Computed values

[a calculation of effective masses (r²SCAN on HSE06's structure, without spin-orbit coupling)] orthorhombic SiC [Pnnm, No. 58]: distance from the holes' edge to the other spin's = 0.00 eV